Simulation summary

| Crystal | System | Theory | Remark | Minimum Ta–N distance [Å] | Mean change in the vectors of bonds distant from the dopant sites [Å] |
|---|---|---|---|---|---|
| a free-standing (110) film of 6 cation layers cut from rutile (P42/mnm) TiO2 | 2×1 cell, bare, doped with 1 Ta for Ti and 1 N for O per 38 Å² cell, dopants in the second cation layer | r2SCAN+rVV10 | not checked against measurements | 1.95 | 0.01 |